First-principles data

## amorphous indium-gallium oxide (3:1 In:Ga), O atom (neighbours In at 2.05 Å (which has 5 O), In at 2.09 Å (6 O), In at 2.25 Å (6 O), In at 2.47 Å (6 O)), quenched structure 1 without defects, reorganized into a lower-energy form, spectrum broadened by 1 eV, energy scale aligned using the measured ZnO peak
LAK with a full core hole on r2SCAN geometries results
remark: not checked against measurements; a learned potential made the glass
maximum cross-section σ$_{max}$ of the 1st of 3 O K-edge absorption peaks: 0.83 Mb
O K-edge XAS peak cross-section (peak 2 of 3): 0.77 Mb
oxygen K-edge X-ray absorption cross section at peak 3 of 3: 0.66 Mb

## gas-phase dissociation Mo(NtBu)Cl2⁺ → Mo(NtBu)Cl + Cl⁺
ωB97M-V//ωB97X-D3(BJ) results
remark: not checked against measurements
dissociation energy at 0 K: 9.25 eV

## [Si(C$_{2}$H$_{3}$O$_{2}$)$_{2}$(OH)$_{2}$] (solvent: water), tetrahedral, singlet, ligand bound by 2 carboxyl O; ligand, in any protonation state: acetate
B3LYP-D4/C-PCM with no outer waters results
d(Si–O_carboxyl): 1.667 angstrom
Si–O(hydroxo) bond length: 1.612 angstrom

## cubic Ge (germanium) (Fd-3m), relaxed [100] tensile loading at a fixed hydrostatic pressure of 4 GPa, with the pressurized crystal as the stress and strain reference
DFT-r2SCAN results
relative change in volume ΔV/V$_{0}$ under 1% tensile strain: 0.4 %
relative change in volume ΔV/V$_{0}$ under 2.5% tensile strain: 1.1 %
relative change in volume ΔV/V$_{0}$ under 5% tensile strain: 2.3 %
relative change in volume ΔV/V$_{0}$ under 7.5% tensile strain: 3.5 %
relative change in volume ΔV/V$_{0}$ under 10% tensile strain: 4.9 %
relative change in volume ΔV/V$_{0}$ under 12.5% tensile strain: 6.2 %

## P21/c HfO$_{2}$ doped with 6.25% Ce on cation sites, the dopants filling adjacent cation planes in turn perpendicular to the b axis of the polar phase, no applied stress or strain, modeled with a Hf$_{30}$Ce$_{2}$O$_{64}$ cell
DFT (LDA) results
remark: not checked against measurements
energy referenced to the polar Pca21 structure: -33.9 meV per formula unit

## surface reaction Ir(CH$_{2}$CHCH$_{2}$)$_{2}$(ads) + O(ads) → Ir(CH$_{2}$CHCH$_{2}$)(ads) + CH$_{2}$CH(CH$_{2}$)O(ads) on Ir(111)
harmonic transition-state theory on r2SCAN+rVV10//rev-vdW-DF2 results
remark: the same calculation in rev-vdW-DF2 missed its lab check on barriers; the barrier may be far too high, as the path may not begin at the reactant's lowest pose; only an estimate, as no saddle converged
log10 of the forward rate constant in site⁻¹ s⁻¹ at 200 °C and unit coverages: -8.4
log10 of the forward rate constant in site⁻¹ s⁻¹ at 300 °C and unit coverages: -4.7
log10 of the forward rate constant in site⁻¹ s⁻¹ at 400 °C and unit coverages: -2.0
log10 of the backward rate constant in site⁻¹ s⁻¹ at 300 °C and unit coverages: -2.2

## 4H-SiC (P63mc), interstitial O, 4H polytype, charge 0, Cs symmetry
RPBE at r2SCAN's lattice results
O–C bond length at the defect: 1.419 angstrom

## wurtzite AlN containing 27.1 at.% scandium relative to total cations, zero stress, single Al$_{35}$Sc$_{13}$N$_{48}$ SQS, homogeneous polarization switching via the nonpolar h-BN-like phase
DFT (LDA) results
remark: not checked against measurements
ferroelectric switching barrier: 70.5 meV per formula unit
energy of the switched state relative to the initial state, with the dopant sites unchanged: 2.7 meV per formula unit

## Si2ON2 (Cmc21), Se on N's site
DFT-r2SCAN results
Bader charge of the Se atom in charge state +1: -1.40 e
Bader charge of the Se atom in charge state -1: -1.24 e
Bader charge of the Se atom in charge state -3: -1.18 e

## interstitial H in amorphous In-Ga-Zn oxide (In:Ga:Zn = 3:1:2), charge -1, with H bonded to Ga at 1.73 Å, In at 1.92 Å, In at 2.35 Å, and 2.28 Å from the nearest O
DFT-r2SCAN results
remark: a learned potential made the glass; this method's wavenumbers just missed their lab check
wavenumber of the stiffest harmonic H mode: 1438 cm⁻¹
Bader atomic charge of H: -0.47 e

## Q³ α-cristobalite SiO$_{2}$(101) surface (4.9 SiOH nm⁻²), band of the skeletal bend at CH bonded to two C and Ru (mixed with the bend of CH bonded to two C and Ru; skeletal bend at Ru bonded to five C and two O; the higher in wavenumber of 2 such; one mode per cell) at the reacting site after the step O-H* + RuCp2 → O-Ru(C5H5)* + CpH, cell area 1.6 nm²
DFT-PBEsol results
remark: such values missed their lab check in r2SCAN+rVV10; the product may have lower forms
harmonic frequency ω: 795 cm⁻¹

## reaction Ti(N(CH3)2)2(NH3)(Cp)* → Ti(N(CH3)2)2(NH2)(Cp)* + H* on N/Ti-terminated TiN(100)
RPBE//rev-vdW-DF2 results
remark: the barrier may be too low, as DFT didn't follow the whole path
energy barrier for the surface reaction from the adsorbed initial state: 1.22 eV

## fcc Cu bicrystal with an asymmetric 52.2° Σ75 boundary (3 -4 0)∥(2 -11 10) and interstitial S at the boundary, 62 sites prescreened with a machine-learned potential, this one at rank 2 from the most stable, 1.04 solute atoms per square nanometre
DFT-PBEsol results
remark: not checked against measurements
E$_{seg}$ relative to the most stable site in bulk Cu (negative if bound): -1.02 eV

## HfO$_{2}$(-111) (monoclinic, hydroxylated, 2.3 terminal OH nm⁻² + 2.3 bridging OH nm⁻²), N atom (in C9H24HfN3; bonded to 2 C and Hf) of the adsorbed product of the step O-H* + Hf(NEtMe)4 → O-Hf(NEtMe)3* + HNEtMe, surface coverage 0.76 nm⁻²
HSE06 ΔSCF on r2SCAN+rVV10 geometries results
remark: not checked against measurements; the product may have lower forms
XPS chemical shift of N 1s referenced to N bonded to 2 C and one Hf in TEMAHf vapor: -0.21 eV

## wurtzite AlN with Y on 16.7% of the cation sites, with the dopants filling whole columns along c, stress-free, Al40Y8N48 cell
r2SCAN+rVV10 results
remark: not checked against measurements
cell length a: 3.225 angstrom
c: 5.060 angstrom

## gas-phase dissociative electron attachment e⁻ + InMe2(OSiH3) → InMe(OSiH3) + CH3⁻
B2GP-PLYP-D3(BJ)//ωB97X-D3(BJ) results
remark: not checked against measurements
thermodynamic energy threshold E$_{thr}$ at 0 K: 2.60 eV

## Ni_Co in CoSi$_{2}$(110) (Co/Si-terminated, site depth 1.9 Å)
r2SCAN+rVV10 on rescaled rev-vdW-DF2 geometries results
remark: the same calculation in rev-vdW-DF2 missed its lab check on pure metals
substitution energy (Ni taken from ferromagnetic solid Ni, Co returned to ferromagnetic solid Co): -0.21 eV
segregation energy E$_{seg}$ with respect to the same type of site at a depth of 3.8 Å (negative if this site is favoured): -0.05 eV

## trigonal Nb$_{3}$Cl$_{8}$ (triniobium octachloride) (P-3m1)
rev-vdW-DF2 results
remark: open d shells are described poorly without a U
atomic volume: 22.1 Å³/atom

## Rh self-diffusion along the coincidence interface of Rh(111) with two sheets of graphene, matched at 13:16 surface cells, rotated by 13.9°, graphene strained by -1.6% and -1.6%
r2SCAN+rVV10 results
remark: the same calculation in r2SCAN missed its lab check; an idealized interface
diffusion activation energy along [-101], including any defect formation: 2.04 eV
diffusion activation energy along [1-21], including any defect formation: 2.04 eV
minimum activation energy over directions, referenced to bulk diffusion: -1.89 eV

## interstitial H in amorphous In-Zn oxide (In:Zn = 2:1), charge -1, with H bonded to In at 1.84 Å, In at 1.96 Å, and 2.72 Å from the nearest O
DFT-r2SCAN results
remark: a learned potential made the glass; this method's wavenumbers just missed their lab check
wavenumber of the stiffest harmonic H mode: 1552 cm⁻¹
Bader atomic charge of H: -0.44 e

## oxygen vacancy in amorphous In–Ga–Zn–O (In:Ga:Zn = 5:1:3), Δμ = 0 relative to ½O$_{2}$, E$_{F}$ = CBM, sample 4 with 168 atoms
DFT-HSE06 results
remark: a learned potential made the glass; not checked against measurements; corrected for the glass's own relaxation
min. E$_{f}$ over sites (charge state +2): 1.61 eV

## B1 scandium monoselenide
r2SCAN + Boltzmann transport with electron-phonon scattering results
remark: this method missed its lab check on Hall coefficients for a constant mean free path; the lattice has imaginary phonons at 295 K in one or more functionals; the mean free path is too short for Boltzmann transport to be reliable; the phonons aren't converged
ordinary Hall coefficient R$_{0}$ in the weak-field limit at 295 K (negative for electron-like carriers): -1.17 ×10⁻¹⁰ m³/C
phonon-limited μ$_{H}$(295 K): 1.7 cm2/V·s

## decomposition AlBrCl3* → AlCl3* + Br* over Al-terminated γ-TiAl(110)
rev-vdW-DF2 results
remark: this method missed its lab check
energy barrier for the surface reaction from the adsorbed initial state: 0.86 eV

## amorphous gallium-zinc oxide (1:5 Ga:Zn), O atom (bonded to 1 Ga and 2 Zn; 3.84 Å from the defect) at an O vacancy (charge +2; the missing O was bonded to 4 Zn; nearest metals Zn at 2.3 Å, Zn at 2.7 Å, Zn at 2.8 Å, Zn at 3.4 Å and Zn at 3.7 Å)
HSE06 on r2SCAN geometries results
remark: such values missed their lab check; a learned potential made the glass
¹⁷O NMR quadrupolar coupling parameter C_Q: 5.70 MHz

## oxygen vacancy in amorphous In–Ga–Zn–O (In:Ga:Zn = 1:3:2), independent structural model 1 with 168 atoms
r2SCAN + transition-state theory results
remark: a learned potential made the glass; not checked against measurements; corrected for the glass's own relaxation
log10 of the defect diffusion coefficient in cm²/s for charge state +2 at 100 °C: -21.2
log10 of the defect diffusion coefficient in cm²/s for charge state +2 at 200 °C: -17.0
log10 of the defect diffusion coefficient in cm²/s for charge state +2 at 300 °C: -14.3
log10 of the defect diffusion coefficient in cm²/s for charge state +2 at 400 °C: -12.5

## one tin atom on free-standing monolayer 1H-TaS$_{2}$ with one tantalum vacancy
RPBE on rev-vdW-DF2 geometries results
remark: the same calculation in r2SCAN+rVV10 missed its lab check
binding energy at the most stable site, relative to the free atom (positive = bound): 4.62 eV
energy at the top of the pass-through barrier, relative to the atom far from the sheet: -3.63 eV
ΔE at the most stable site, relative to an adatom on the defect-free sheet: -1.51 eV
E$_{TS}$ for penetration vs. adatom on the pristine sheet: -0.52 eV

## dissociative electron attachment to gas-phase FeOBr$_{2}$ yielding FeBr$_{2}$⁻ + O
ωB97M-V//ωB97X-D3(BJ) results
remark: not checked against measurements; unsure, as CCSD(T) disagrees
thermodynamic energy threshold E$_{thr}$ at 0 K: -0.41 eV

## Pbca HfO$_{2}$ with 6.25% Si cation-site substitution and 1.56% uncompensated O-site vacancies, unstressed, disorder represented by a single Hf$_{30}$Si$_{2}$O$_{63}$ quasirandom cell
DFT-r2SCAN results
remark: not checked against measurements
energy referenced to the polar Pca21 structure: 6.9 meV per formula unit

## AlN (aluminum nitride), Mg$_\text{i}$ migration, path: the lowest for long-range travel within one plane, charge +2
DFT-HSE06 results
remark: a rival form or path lies close; not checked against measurements
lowest principal value of the elastic dipole difference, saddle point minus orientation-averaged ground state (positive = expansive): -1.1 eV
intermediate principal value of the saddle-point elastic dipole tensor relative to the orientation-averaged ground state (positive = expansive): 1.0 eV
maximum eigenvalue of the elastic dipole difference P$_{saddle}$ − ⟨P$_{gs}$⟩, with ⟨ ⟩ the average over orientations (positive = expansive): 5.2 eV

## gas-phase negative ion formation via e⁻ + InClI$_{2}$ → InClI + I⁻
ωB97M-V//ωB97X-D3(BJ) results
remark: not checked against measurements
thermodynamic energy threshold E$_{thr}$ at 0 K: -0.40 eV

## TaCoB2 (Pnma), r2SCAN structure, axes b < a < c
DFT-PBEsol results
ballistic-limit conductance per cross-sectional area, current crossing the (111) plane: 0.284 ×10¹⁵ S/m²

## PtCl2(CO)2(ad) + SiH3(ad) → PtCl(CO)2(ad) + SiH3Cl(ad) on PtSi(011) (Si termination, b < a < c)
harmonic transition-state theory on RPBE//rev-vdW-DF2 results
remark: a bond is so stretched that an adsorbate may be little more than its pieces; the barrier may be far too high, as the path may not begin at the reactant's lowest pose; further bonds break past the saddle
log10 of the backward rate constant in site⁻¹ s⁻¹ at 300 °C and unit coverages: 9.1